Calculated properties

Task: estimate the r²SCAN+SOC result for AuCu4InSn2 intermetallic (Pmm2) (remark: doubtful: it includes the strain energy of another functional's geometry).
Answer: mixing enthalpy with respect to Pmm2 AuCu4Sn3 and Pmm2 AuCu4In3 4.747 meV/atom

Task: estimate the r2SCAN meta-GGA result for AuCu4In2Sn intermetallic (Pmm2) (remark: doubtful: the cell and its end members may not have kept one structure).
Answer: mixing enthalpy with respect to Pmm2 AuCu4Sn3 and Pmm2 AuCu4In3 -9.719 meV/atom